First-principles data

compound; symmetry; case; theory; remark; isotropic hyperfine coupling constant of ⁵⁹Co [MHz]; ⁵⁹Co anisotropic HFCC T (A_∥ = a_iso + 2T) [MHz]
HfSiO4; I41/amd; Co on Hf's site, charge -2, spin 3/2, about Cs symmetry, nucleus: Co with 6 O at 2.05 to 2.33 Å, part of the defect and with the most spin; DD-PBE0 on HSE06 geometries; "transition-metal guests' couplings missed their lab check; the orbital term is left out, and may be large"; -178; -12.2
diamond cubic Si; -; interstitial cobalt atom neighboring an indium substitutional, charge 0, spin 1, about C3v symmetry, nucleus: Co with 9 Si at 2.46 to 2.80 Å and 1 In at 2.57 Å, part of the defect and with the most spin; PBEsol on HSE06 geometries; "transition-metal guests' couplings missed their lab check; the orbital term is left out, and may be large"; -95.4; 15.9
zinc-blende SiGe; F-43m; interstitial Co, an ordered alloy, charge 0, spin 3/2, about Td symmetry, nucleus: Co with 4 Si at 2.44 to 2.45 Å and 6 Ge at 2.80 to 2.81 Å, part of the defect and with the most spin; r2SCAN on HSE06 geometries; "transition-metal guests' couplings missed their lab check; the orbital term is left out, and may be large; in a test radical the isotropic part was over 25% off the all-electron value"; 314; 0.00
cassiterite (SnO₂); -; cobalt substitutional on tin, charge 0, spin 1/2, about D2h symmetry, nucleus: Co with 6 O at 1.91 to 1.93 Å, part of the defect and with the most spin; PBEsol on HSE06 geometries; "transition-metal guests' couplings missed their lab check; the orbital term is left out, and may be large"; -113; -135
sinoite (Si₂N₂O); -; cobalt substitutional on silicon, charge -1, spin 2, about C1 symmetry, nucleus: Co with 1 O at 1.79 Å and 3 N at 1.88 Å, part of the defect and with the most spin; PBEsol on HSE06 geometries; "transition-metal guests' couplings missed their lab check; the orbital term is left out, and may be large"; -101; 33.7